Calculated properties

[r²SCAN] Σ33 (714)[11-2] symmetric tilt grain boundary in rock-salt TiN (remark: not checked against measurements): reversible work of separation into plain, relaxed crystal faces = 2.75 J/m², work of separation of the perfect crystal along the grain boundary planes = 5.16 J/m²
[r²SCAN] asymmetric Σ11 (441)/(2̄2̄5) [11̄0] tilt grain boundary in face-centered cubic aluminum (remark: not checked against measurements; a lower structure may exist): reversible work of separation into plain, relaxed crystal faces = 1.66 J/m²
[r²SCAN] Σ35 (513)[11-2] symmetric tilt grain boundary in bcc W (remark: not checked against measurements): reversible work of separation into plain, relaxed crystal faces = 4.94 J/m², work of separation of the perfect crystal along the grain boundary planes = 7.86 J/m²
[r²SCAN] Σ3 (110) twist grain boundary in diamond-cubic C (remark: not checked against measurements): reversible work of separation into plain, relaxed crystal faces = 6.30 J/m², work of separation of the perfect crystal along the grain boundary planes = 10.63 J/m²